First-principles data

r2SCAN+D3(BJ) predicts that C4F6 (No. 166) (at 1.5 GPa) (remark: doubtful) has a harmonic average of the effective mass of holes over crystal directions of 8.428 m_e.